r2SCAN+rVV10 predicts that RbMnBi [P4/nmm] has a density of 5.88 g/cm³, an energy above competing phases of -56 meV/atom and a cohesive energy of 2.66 eV/atom.
r2SCAN predicts that TbNi2Sb2 [P4/nmm] has a volume of 19.2 Å³ per atom.
PBEsol+DMFT at 600 K, paramagnetic gives K3PdO3 [P-1] (double counting: following, kelvin: 600) a gap of the paramagnet by DMFT of 0.0 eV, a paramagnet's largest lasting local moment along one axis by DMFT of 0.7 μB and a largest instantaneous local moment along one axis by DMFT of 1.21 μB.
rev-vdW-DF2 predicts that LiGeP [R3m] has a formation energy of -0.34 eV per atom.
PBE gives NaFe(SeO4)2 [C2/m] a net magnetic moment of 0.00 μB per atom.
r2SCAN predicts that alpha-B2O3 [P3121] has an electronic permittivity by r2SCAN of 2.69.
optB86b-vdW predicts that Tl2Ca(CO3)2 [P-6m2] has a density of 4.41 g/cm³ and an energy above competing phases of 69 meV/atom.
r2SCAN predicts that MgZrNi [Fmmm] has a formation energy of -0.17 eV per atom.